Calculated properties

## LaPtSbO6 (space group P-31m)
PBEsol results
effective mass of electrons: 0.65 mₑ

## CB4Cl6O (space group R3m), 1 GPa
rev-vdW-DF2 results
effective mass of electrons: 2.91 mₑ